Q: What does r²SCAN molecular dynamics give for one impact of a neutral 6.8 eV Xe atom on pristine Pt(111) (incident at 30° from the normal, on a line that passes 0.41 Å from Pt at the top and 0.81 Å from Pt 2.3 Å below the top, slab at 0 K) (remark: one trajectory, not a mean)?
A: The maximum Xe penetration depth (measured from the highest target atom, negative above it) is -1.85 Å, the smallest projectile–Pt internuclear distance during the collision is 2.06 Å and the energy of the most energetic Pt recoil in the target is 3.31 eV.